First-principles data

DFT-r2SCAN predicts that the (110) surface of zircon-type ytterbium orthovanadate (film 9.9 angstroms in thickness) (remark: doubtful; 4f levels left out) has an electron affinity of 5.00 eV.

PBEsol+D3 gives the (010) surface of gallium monoxide (GaO) in #71 (film 6.0 angstroms in thickness) an electron affinity of 3.35 eV.

DFT-HSE06 predicts that the (10-10) surface of Sc2TiB6 in P6/mmm (13.9 Å film) (remark: doubtful: it includes the strain energy of another functional's geometry) has a surface energy γ of 3.21 J/m^2.

DFT-r2SCAN predicts that CoPt2 in #139 has a volume per atom of 14.0 Å³ per atom.

HSE03 gives the (110) surface of TiIrCoAl in #99 (film 4.3 angstroms in thickness) a vacuum work function of 4.70 eV.

SCAN gives Ca2TeCl2 in P-3m1 a me* of 0.56 mₑ.

DFT-r2SCAN predicts that the (110) surface of ordered BaSe0.5Te0.5 in #123 (film 13.5 angstroms in thickness) has a VBM depth below vacuum of 4.53 eV.

DFT-PBEsol predicts that a (001) film of SrMg6La5 (about 8 Å thick ({110} on the underlying cubic axes), with Nd for the outermost La) has a net magnetization of 1.51 Bohr magnetons per atom.